[rev-vdW-DF2//r²SCAN+rVV10] clean GaAs(110) with adsorbed O₃, molecular adsorbate, areal density 0.74 nm⁻² (remark: the same calculation in r2SCAN+rVV10 missed its lab check; at best metastable, as a reacted form is lower in r2SCAN+rVV10; a bond of the surface opens): adsorption energy (negative if bound) = -2.22 eV
[r²SCAN ΔSCF] amorphous mixed oxide of indium, gallium and zinc in the atomic proportions 2:1:1, Ga atom (neighbours O at 1.86, 1.87, 1.91, 1.92 and 2.18 Å; nearest metal Zn at 2.85 Å; 2.5 Å from the defect) at interstitial H (charge +1; as a hydroxyl; nearest metals Zn at 2.4 Å, Ga at 2.5 Å, In at 2.6 Å, In at 2.7 Å and In at 2.7 Å) (remark: not checked against measurements; a learned potential made the glass; without the cell's charged background, about 0.2 eV higher per unit of positive charge): Ga 2p chemical shift in binding energy, referenced to the average of all Ga sites in the defect-free film = 0.07 eV
[r²SCAN with semicore states] amorphous In-Ga-Zn oxide (In:Ga:Zn = 3:2:1), Zn atom (bonded to 4 O at 1.94 to 2.13 Å), defect-free, quenched sample 1 (remark: such values missed their lab check; a learned potential made the glass): ⁶⁷Zn quadrupolar coupling constant C_Q = 27.9 MHz
[DLPNO-CCSD(T)/CBS//B3LYP-D4 plus ωB97M-V/SMD solvation] cleavage of the Si–Si bond in the Si cluster model Si(OH)₃-SiH₃ by HF in water, 1 further explicit water, etchant at 1 mol/L, associative path (remark: this method missed its lab check): free energy of the pre-reaction complex with respect to the isolated reactants at 25 °C = 21.6 kJ mol⁻¹, first transition-state Gibbs energy referenced to infinitely separated reactants (silicon–fluorine bond formation and 2 hydrogen transfers, 25 °C) = 86.5 kJ mol⁻¹, ΔGIM relative to the sum of the isolated reactants (adduct intermediate, T = 25 °C) = 20.5 kJ mol⁻¹, TS2 free energy referenced to the infinitely separated reactants (Si–Si bond rupture and H transfer, 25 °C) = 106.2 kJ mol⁻¹, ΔGPC relative to isolated reactants (T = 25 °C) = -114.5 kJ mol⁻¹
[r²SCAN+rVV10] amorphous SiO₂ with 4.1 OH/nm², gain peak (mostly the rock of CH3 bonded to N; the lower in wavenumber of 2 such) in the infrared difference spectrum (after less before, reacting groups only, field normal to the surface, 20 cm-1 line width) of the step O-H* + SiMe2(NMe2)2 → O-SiMe(NMe2)2* + CH4, cell area 1.5 nm² (remark: such values missed their lab check in r2SCAN+rVV10; one small patch, and a learned potential made the glass; the product may have lower forms): harmonic frequency ω = 1154 cm-1
[r²SCAN + a Boltzmann size-effect model] half-Heusler NiMgSb, (110) single crystal, in-plane transport perpendicular to [1-10], fully diffuse surface scattering (p = 0) (remark: not checked against measurements; its bulk resistivity comes from a calculation that missed its lab check): resistivity of a 5 nm wide square wire at 295 K = 26.6 μΩ cm, resistivity of a 10 nm wide square wire at 295 K = 18.1 μΩ cm, resistivity of a 20 nm wide square wire at 295 K = 13.4 μΩ cm
[DFT-PBEsol] perovskite LaLuO3, (001) film at -1% biaxial strain, space group P21/m (remark: not checked against measurements): lowest zone-center optical phonon frequency of the 20-atom cell without LO-TO splitting = 74 cm-1, frequency of the highest zone-center optical mode (20 atoms per cell, no LO/TO splitting) = 649 cm-1
[optB88-vdW//rev-vdW-DF2] the reaction Pt(CH2)(CH3)(cod)* → Pt(CH3)(cod)* + CH2* on Si-terminated PtSi(011) (axes b < a < c), cod: 1,5-cyclooctadiene (remark: this method puts whole depositions too far uphill): ΔE of reaction with adsorbates at infinite separation = 0.21 eV
[transition-state theory on ωB97M(2)//PBE0-D3(BJ) with Lindemann falloff] gas-phase reaction SiI3N(CH3)2 → CH3NCH2 + SiHI3 (remark: the same calculation in ωB97M-V missed its lab check on main-group rates): log10 of the first-order rate constant in s⁻¹ at 300 °C under 100 Pa of N₂ = -14.5
[r²SCAN+rVV10] wurtzite-type AlN with magnesium substituted on 16.7% and tantalum on 8.33% of the cation sites, (0001)-oriented film at 0% biaxial strain, single Al₃₆Mg₈Ta₄N₄₈ special quasirandom structure: volumetric mass density = 4.029 g/cm3, effective polar phonon wavenumber perpendicular to c = 633 cm-1, effective polar phonon frequency parallel to c = 569 cm-1
[ωB97M-V//ωB97X-D3(BJ)] gas-phase reaction Si(CH3)3(NHSi(CH3)3) + cyclo[NHSiH2NHSiH2] → Si(CH3)3(NHSiH2NHSiH2NHSi(CH3)3), second reactant: a molecular model of a silazane ring of two Si; surface modeled: silicon nitride (remark: not checked against measurements; a structure keeps a stray imaginary mode): enthalpy of reaction at 298 K = -110.2 kJ mol⁻¹, Gibbs free energy change for the reaction at 100 °C and 1 bar = -48.3 kJ mol⁻¹, Gibbs free energy change for the reaction at 200 °C and 1 bar = -30.3 kJ mol⁻¹, Gibbs free energy change for the reaction at 300 °C and 1 bar = -12.3 kJ mol⁻¹, Gibbs free energy change for the reaction at 400 °C and 1 bar = 5.7 kJ mol⁻¹
[optB88-vdW on rev-vdW-DF2 geometries] bare Cu(111) surface, ordered monolayer of the phosphonic acid C2H7O3P (R-PO(OH)2 → RPO3H* + ½ H2, R = ethyl), 4.55 molecules/nm², 1 per cell (remark: this kind of calculation missed its lab check; such changes were mostly too negative; noisy by about 0.05 eV): work function change upon coating = -1.07 eV
[RPBE on rescaled r²SCAN geometries] PtAl (space group P213), free-standing 0.48 nm diameter [100] nanowire, 6 atoms per repeat, as Al3Pt3 (remark: this method missed its lab check on elements' work functions; partly reconstructed from the ideal cut): work function = 4.38 eV
[PBE0-D3(BJ)//ωB97X-D3(BJ)] the gas-phase reaction WCl5 + Si(OCH3)(OSiH3)3 → W(OSi(OSiH3)3)Cl4 + CH3Cl, second reactant: a molecular model of a methoxy group; surface modeled: silica (remark: not checked against measurements; strong spin-orbit coupling is left out): enthalpy of reaction at 298 K = -72.0 kJ mol⁻¹
[DFT-r2SCAN] amorphous form of InGaZnO₄, 10 non-hydroxyl O atoms (those within 4 Å of the defect) at interstitial H (charge +1; as a hydroxyl; nearest metals In at 2.6 Å, Ga at 2.7 Å, Zn at 2.7 Å, Zn at 2.8 Å and Ga at 3.0 Å) (remark: not checked against measurements; a learned potential made the glass; without the cell's charged background, about 0.2 eV higher per unit of positive charge): initial-state ⟨EB(defect) − EB(no defect)⟩ for the O 1s level of the same atoms = 0.11 eV
[detailed balance with unit sticking on optB88-vdW//rev-vdW-DF2] Al(CH₃)BrCl/γ-TiAl(110) (Al-terminated) (remark: the same calculation in rev-vdW-DF2 missed its lab check on binding energies): log10(k_des/s⁻¹) at 200 °C = -0.6, log10(k_des/s⁻¹) at 300 °C = 2.5, log10(k_des/s⁻¹) at 400 °C = 4.6
[DD-PBE0 on HSE06 geometries] 3C-GaP, vacancy-vacancy pair (V_{Ga}–V_{P}), charge -1, spin 1/2, about Cs symmetry, nucleus: Ga with 4 P at 2.36 to 2.38 Å, 3.73 Å from the atom with the most spin, mean of 2 alike (remark: this charge is never the stable one): spin-up minus spin-down electron count in the atom's Voronoi cell = 0.009 electrons
[optB88-vdW//r²SCAN+rVV10] amorphous Al2O3 with 7.2 OH per nm², reaction [C5H7O2]* + Mo(PhEt)2 → [C5H7O2]Mo(PhEt)* + PhEt (Mo(PhEt)2 = bis(ethylbenzene)molybdenum) at a full inhibitor layer of acetylacetone (enol) (bound by Hacac + OH* → C5H7O2* + H2O; 3.6 per nm²), 1.11 nm² cell (remark: not checked against measurements; crowded by its periodic images; from a constrained structure, not a true saddle; one patch of a glass that a learned potential made; the slab has a lower form; the top may be a constrained point on the way into the layer; the true top may be higher): activation energy from the adsorbed state = 2.41 eV
[DFT-r2SCAN] B₄C (space group Cm), Ta at an interstitial site: distance between Ta and its nearest neighbor C in the +3 charge state = 1.97 Å, distance between Ta and its nearest neighbor C in the +1 charge state = 2.00 Å, distance between Ta and its nearest neighbor B in the 0 charge state = 2.01 Å, distance between Ta and its nearest neighbor B in the -1 charge state = 2.07 Å, distance between Ta and its nearest neighbor B in the -3 charge state = 2.04 Å
[DFT-r2SCAN] Al adatom on Li-terminated L12 Al3Li(100), surface atoms repositioned to the most stable arrangement identified in the cell of the ideal termination (remark: not checked against measurements; its lowest form is Al on Li's site plus Li adatom; this form of the face wouldn't be stable in equilibrium): effective formation energy for the stoichiometric composition of the bulk at 300 °C, relative to that bulk = 0.23 eV
[ωB97M-V//ωB97X-D3(BJ)] gas-phase dissociative electron attachment e⁻ + NiMe2 → NiMe + CH3⁻ (remark: not checked against measurements; a ground state's spin is unsure): 0 K thermochemical limit for the reaction = 1.76 eV
[ωB97M-V/SMD//B3LYP-D4] second TS of H₃PO₄-promoted hydrolytic Si–N bond scission in aqueous Si(NH₂)(OH)₂-NHSiH₃ (a molecular model of silicon nitride), 3 further explicit waters, etchant at 1 mol/L, associative path; at this point: H transfer: bond order (Wiberg) of the Si–N linkage to the departing fragment = 0.71, IAO-derived charge of the silicon center = 1.81 e, IAO charge on the leaving N = -1.17 e
[dielectric-dependent range-separated hybrid r²SCAN] S substituting for Se in free-standing monolayer 1T-HfSe₂: q at EF = E_VBM + Eg/2 = 0.00 e, one and only stable charge state = 0.00 e
[r²SCAN+rVV10] Si(111) with each topmost Si atom capped by a single H, band of the N-C stretch of CH2 bonded to C and N (mixed with the N-C stretch of CH3 bonded to N; skeletal bend at Hf bonded to three N and Si; 3 modes per cell) at the reacting site after the step Si-H* + Hf(NEtMe)4 → Si-Hf(NEtMe)3* + HNEtMe, cell area 1.2 nm² (remark: the product may have lower forms): average interatomic distance in the bonds that stretch = 1.454 Å, Cartesian interatomic force constant along the bond = 18.9 eV/Å², participation of the named motion in the band = 25 %